We ran HSE06 on r2SCAN geometries on an O atom (bonded to 2 In, 1 Ga and 1 Zn; 2.53 Å from the defect) at an O vacancy holding one H (charge +1; as H on metal; the missing O was bonded to 2 In, 1 Ga and 1 Zn; nearest metals In at 2.0 Å, In at 2.2 Å, Ga at 2.3 Å, Zn at 2.9 Å and Ga at 3.3 Å) in amorphous multicomponent oxide with In, Ga and Zn cations in a mole ratio of 3:1:2 (remark: such values missed their lab check; a learned potential made the glass) and found that its ¹⁷O quadrupolar coupling constant C_Q is -2.20 MHz. When an O atom (neighbours Ga at 1.96 Å (which has 4 O), Zn at 2.04 Å (4 O), Zn at 2.05 Å (4 O), In at 2.12 Å (5 O); 2.32 Å from the defect) at an O vacancy (charge +2; the missing O was bonded to 2 In and 1 Zn; nearest metals Zn at 2.0 Å, In at 2.5 Å, In at 2.6 Å, Zn at 2.8 Å and Zn at 3.0 Å) in non-crystalline InGaZnO4 formed by cooling at 270 kelvin per picosecond is calculated with HSE06 on r2SCAN geometries (remark: such values missed their lab check; a learned potential made the glass; includes a lasting rearrangement of the glass), the ¹⁷O quadrupolar coupling constant C_Q is -2.24 MHz and the asymmetry parameter of the nuclear quadrupole interaction is 0.48. We ran harmonic transition-state theory on rev-vdW-DF2 on the elementary step CH3C(C)CH2* + * → CH3C(C)CH* + H* on Al3Ti(110) with Al termination (remark: this method missed its lab check on barriers) and found that its log10 k_fwd (s⁻¹) at 200 °C is 2.5, its log10 k_fwd (s⁻¹) at 300 °C is 4.5, its log10 k_fwd (s⁻¹) at 400 °C is 6.0 and its common logarithm of the rate constant of the back reaction in s⁻¹ per site, at 300 °C and unit coverages is 3.9. When a Bi-for-Zr substitution (Bi_Zr) in monoclinic ZrO2 (global-minimum configuration found for each charge state) is calculated with HSE06 hybrid DFT (remark: not checked against measurements), the ΔE^f (q = +1, E_F = E_v, hydrostatic, ΔV/V_0 = -1.5%) is 40 meV, the ΔE^f (q = +1, E_F = E_v, hydrostatic, ΔV/V_0 = +1.5%) is -65 meV, the formation energy at -2% (001) biaxial strain relative to the unstrained crystal, charge state +1, Fermi level at the valence band maximum is -100 meV, the formation energy at +2% (001) biaxial strain relative to the unstrained crystal, charge state +1, Fermi level at the valence band maximum is -9 meV, the formation energy relative to the unstrained crystal at -1% strain under [100] uniaxial stress, charge +1, Fermi energy at the valence band edge is -25 meV and the formation energy relative to the unstrained crystal at +1% strain under [100] uniaxial stress, charge +1, Fermi energy at the valence band edge is 20 meV. We ran RPBE on rescaled PBEsol geometries on a freestanding 0.2 nm thick membrane with (111) surface orientation, made of Co (space group Fm-3m, no. 225) (1 ML thick) and found that its largest local magnetic moment on any atom is 2.01 μ_B and its signed sum of atomic magnetic moments in the 1-atom cell is 2.01 μ_B. We ran rev-vdW-DF2 on the band of the umbrella of CH3 bonded to N (6 modes per cell) at the reacting site after the step Ge-H* + Hf(NMe2)4 → Ge-Hf(NMe2)3* + HNMe2 on Ge(100)-(2×1), with one H on each dimer atom (1.3 nm² cell) (remark: the product may have lower forms) and found that its harmonic band position averaged over modes with intensities as weights is 1406 cm⁻¹. When the reaction MoCl5 → MoCl4* + Cl* at a full inhibitor layer of bis(dimethylamino)dimethylsilane (bound by SiMe2(NMe2)2 + 2 H* → SiC4H13N* + C2H7N; 2.0 per nm²) on a-WO3 with 4.1 OH/nm² (W native oxide model) (lateral cell area 1.46 nm², under 10 Pa of gas) is calculated with transition-state theory on rev-vdW-DF2//r2SCAN+rVV10 (remark: not checked against measurements; a product has no bond to the surface, and might desorb; from a constrained structure, not a true saddle; one patch of a glass that a learned potential made; other bonds change too; the product can fall back, so it assumes a further step that takes 1 s; the reference layer relaxed to a lower form; with estimated vibrations), the log10 of the net rate per site in s⁻¹ at 250 °C, ignoring competing reactions is -4.3, the log10 of the net rate per site in s⁻¹ at 400 °C, ignoring competing reactions is -6.4 and the log10 of the net rate per site in s⁻¹ at 550 °C, ignoring competing reactions is -7.6. When trimethylgallium adsorbed on a-HfO2 (6.7 OH/nm²) (supercell area of 1.19 nm²) is calculated with optB88-vdW//r2SCAN+rVV10 (remark: not checked against measurements; one patch of a glass that a learned potential made), the E_ads of the molecule (negative = bound) is -1.04 eV. We ran scalar-relativistic LDA on the isolated neutral H–V diatomic system (head-on impact, CM-frame energies, lowest electronic state obtained) (remark: not checked against measurements) and found that its distance of closest approach at 1000 eV is 0.1443 Å and its distance of closest approach at 3000 eV is 0.0697 Å. We ran r2SCAN ΔSCF on r2SCAN+rVV10 geometries on an O atom (in C2F3O2; bonded to C, and to Zn of the surface; one of 2 alike) of the adsorbed product of the step OH* + CF3COOH → O2CCF3* + H2O on hydroxylated (0001) surface of wurtzite ZnO with 5.6 bridging OH groups per nm² (coverage 0.92 × 10¹⁴ cm⁻²) (remark: not checked against measurements; the slab has an unscreened polarization field; the product may have lower forms) and found that its O 1s core-level shift with respect to C-bound O in gaseous CF3COOH is -3.75 eV, its initial-state contribution to the O 1s core-level shift relative to O bonded to C in gas-phase CF3COOH is -1.78 eV and its electronic relaxation part of the oxygen 1s XPS shift, referenced to O attached to C in CF3COOH vapour is -1.97 eV. When the aqueous equilibrium [Cu(H2O)4]⁺ + C2H2O2S²⁻ ⇌ [Cu(C2H2O2S)(H2O)2]⁻ + 2 H2O (ligand, in any protonation state: thioglycolate) is calculated with ωB97M-V/SMD//B3LYP-D4 with no outer waters (remark: this method missed its lab check; the method's mean absolute error on like measurements is 8.1 log units), the log10 of the association constant at 25 °C is 21.2 and the Δ_rG° at 25 °C is -121.2 kJ mol⁻¹. When Te on Zr's site at the I2 stacking fault on (0001) in Zr (space group P63/mmc) is calculated with r2SCAN meta-GGA, the shortest interatomic distance from Te at the site adjacent to the fault plane (closest site) is 3.152 Å, the nearest-neighbor distance of Te far from the fault is 3.173 Å and the defect relaxation volume away from the fault, in the bulk-like region is -4.6 Å^3. When an adlayer of atomic P on Si-terminated hexagonal MoSi2(10-11) (1.07 nm² cell) is calculated with rev-vdW-DF2 (remark: the surface itself rearranges), the work function at a coverage of 13.1 per nm² is 4.84 eV, the mean Bader partial charge summed over each adsorbate, at 13.1 adsorbates per square nanometer is -0.53 e, the work function at a coverage of 15.0 per nm² is 4.78 eV and the mean Bader partial charge summed over each adsorbate, at 15.0 adsorbates per square nanometer is -0.38 e. When HfO2 (polar orthorhombic Pca2₁) doped with Ba on 3.12% of the cation sublattice and charge-balanced by vacancies on 1.56% of O sites (zero external stress, one Hf31BaO63 SQS supercell, one domain, index 1 for the long axis and 3 for the polar axis, pointing along P relative to fluorite) is calculated with r2SCAN meta-GGA (remark: not checked against measurements), the stiffness coefficient C44 is 93 GPa, the stiffness coefficient C55 is 85 GPa and the stiffness coefficient C66 is 122 GPa. When the gas-phase dissociative electron attachment e⁻ + ZnEt(NEtMe) → Zn(NEtMe) + C2H5⁻ is calculated with B2GP-PLYP-D3(BJ)//ωB97X-D3(BJ) (remark: not checked against measurements), the thermochemical threshold at 0 K is 3.28 eV. We ran harmonic transition-state theory on optB88-vdW//rev-vdW-DF2 on the reaction Co(acac)2* + H* → Co(acac)* + Hacac* on Co/Si-terminated CoSi(100) (Hacac: acetylacetone (enol), acac: acetylacetonate) (remark: the same calculation in rev-vdW-DF2 missed its lab check on barriers; DFT didn't follow the whole path) and found that its log10(k_f/s⁻¹) at 200 °C, per site at unit coverages is -1.0, its log10(k_f/s⁻¹) at 300 °C, per site at unit coverages is 1.7, its log10(k_f/s⁻¹) at 400 °C, per site at unit coverages is 3.6 and its common logarithm of the rate constant of the back reaction in s⁻¹ per site, at 300 °C and unit coverages is 2.1. We ran DFT (PBEsol) on TiO2:Sn (rutile, 1 Sn_Ti in 8 f.u.) (coherent (110) film at -2% biaxial strain, one C2/m domain, ideal rutile axes chosen so that a ≤ b, 0 K, strain held constant) (remark: the same calculation in r2SCAN+rVV10 missed its lab check; undoped rutile TiO2 comes out much too soft) and found that its average static dielectric constant is 75.9, its out-of-plane static dielectric constant is 76.8, its static dielectric constant ε_0 in the a direction is 74.6, its total (electronic + ionic) dielectric constant along b is 74.6 and its static dielectric constant along c is 78.3. When SiH2I2 adsorbed on a full inhibitor layer of butanethiol (bound by BuSH → C4H9* + S* + ½ H2; 2.7 per nm²), less one molecule per cell, on pristine W(110) (supercell area of 1.48 nm²) is calculated with optB88-vdW//r2SCAN+rVV10 (remark: not checked against measurements), the E_ads of the molecule (negative = bound) is -2.80 eV. When polar orthorhombic (Pca21) ZrO2 with Ti on 12.5% of the cation sites (biaxially strained (0%) (001) film, one Zr28Ti4O64 special quasi-random supercell, monodomain state, direction 1 the long axis and direction 3 the polar axis, with P measured from fluorite) is calculated with r2SCAN+rVV10 (remark: not checked against measurements), the out-of-plane d33,f of a substrate-clamped film is -8.81 pm/V. We ran r2SCAN ΔSCF on r2SCAN+rVV10 geometries on a Mo atom (in Cl3MoO; bonded to O and 3 Cl, and to 2 Ru of the surface) of the adsorbed product of the step MoOCl4 → MoOCl3* + Cl* on bare Ru(0001) surface (coverage 0.99 × 10¹⁴ cm⁻²) (remark: its lab check passed, but had no case like this; its calibration, in a metal, may not carry over; the product may have lower forms; less sure for a transition metal in a compound) and found that its binding energy of the Mo 3d5/2 photoemission line (zero at the Fermi level, calibrated using one measured line) is 228.79 eV. When the etch step (*O)4Si + HF(g) + NH3(g) → (*O)3SiF + *OH + NH3(g) (HF breaking the Si-O back bond, with NH3 as the proton's relay) on bare α-quartz SiO2(0001), closed by siloxane bridges (in-plane cell area of 1.44 nm²) is calculated with RPBE//r2SCAN+rVV10 (remark: not checked against measurements), the energy of co-adsorption of both molecules prior to reaction (exothermic negative) is -0.42 eV and the reaction energy from separated reactants to separated products at the most favorable site found is -0.88 eV. We ran HSE06 hybrid DFT on Co on Al's site in In3AlAs4 (space group P-43m) (an ordered alloy) (remark: this charge state isn't settled) and found that its d_min(Co–As), q = -1 is 2.44 Å and its off-centre displacement of the Co atom at charge -1 is 0.00 Å. When the aqueous cleavage of the Si-Si bond of SiH2-SiH2 in the ring SiH2(SiH2)5 (a cluster model of amorphous silicon) by water (microsolvated by 3 additional waters, in pure water, associative channel) is calculated with r2SCAN-D4/SMD//B3LYP-D4 (remark: this method missed its lab check; in ωB97M-V/SMD it lies below a neighboring minimum, so is no barrier from that side), the relative Gibbs free energy of TS1 (Si-O bond forming and 2 H transfers, 25 °C, separated reactants set to zero) is 101.9 kJ mol⁻¹ and the G_rel of the 3rd TS (2 H transfers, T = 25 °C, separated reactants as reference) is 90.2 kJ mol⁻¹. When dissociation of adsorbed SiCH3 into adsorbed CH3 and an adsorbed Si atom on Si-terminated Mo3Si(110) is calculated with harmonic transition-state theory on rev-vdW-DF2 (remark: this method missed its lab check on barriers), the log10 k_fwd (s⁻¹) at 200 °C is 1.6, the log10 k_fwd (s⁻¹) at 300 °C is 3.5, the log10 k_fwd (s⁻¹) at 400 °C is 4.8 and the common logarithm of the rate constant of the back reaction in s⁻¹ per site, at 300 °C and unit coverages is 4.2. When F adatom on Ir(111) precovered with 16.5 Si atoms per nm² (A = 1.03 nm²) is calculated with rev-vdW-DF2 (remark: the layer has a lower arrangement that the search missed; the layer is metastable), the smallest bond length between F of the adsorbate and Si of the surface is 1.61 Å. When monoclinic (P21/c) HfO2 with La on 12.5% of cation sites and F on 6.25% of anion sites (zero pressure, one Hf28La4O60F4 SQS) is calculated with DFT-LDA (remark: not checked against measurements), the shortest edge length of the pseudo-cubic unit cell is 5.161 Å, the intermediate pseudocubic lattice parameter is 5.174 Å and the pseudocubic long-axis length is 5.311 Å. When gaseous Nb(SH)4⁻ (anion of: tetrakis(sulfanyl)niobium) is calculated with ωB97M-V//ωB97X-D3(BJ) (remark: a ground state's spin is unsure), the lowest-energy spin multiplicity is 3. We ran binary-encounter-Bethe (BEB) theory on Hartree-Fock orbitals with an ωB97M-V threshold on gaseous SeH(SiH3) (name: hydrido(silyl)selenium) (remark: not checked against measurements) and found that its peak electron-impact TICS is 9.02 Å² and its incident electron energy at maximum ionization cross section is 58 eV. We ran r2SCAN meta-GGA on a vacancy of Al next to a vacancy of O in θ-Al2O3 (space group C2/m) (in its lowest form at each charge) (remark: the supercell may bias an open shell's anisotropy; not checked against measurements) and found that its biaxial strain coefficient of the formation energy, (001) plane, tensile strain positive, charge state q = 0 is 162 meV/% and its slope of defect formation energy vs. axial tensile strain, uniaxial stress in the [100] direction, q = 0 is 43 meV/%. When the gas-phase dissociative electron attachment e⁻ + SeCl(SMe) → Se(SMe)⁻ + Cl is calculated with PBE0-D3(BJ)//ωB97X-D3(BJ) (remark: not checked against measurements), the thermochemical threshold at 0 K is 0.68 eV. We ran ωB97M(2)//PBE0-D3(BJ) on the gas-phase reaction TeH(vinyl) → Te + C2H4 (remark: not checked against measurements; the products need a change of spin) and found that its ΔH‡ (298 K), one step is 132.7 kJ mol⁻¹. When an O vacancy with added N near the interface of amorphous Al2O3 on amorphous InGaZn4O7 (6.4 Å into the amorphous InGaZn4O7 from interface 1) is calculated with TASK (remark: one site in one model; a metastable level in HSE06; the glass itself may hold the carrier; the same calculation in HSE06 missed its lab check), the (0/-1) charge transition level above the VBM of amorphous InGaZn4O7 is 0.18 eV.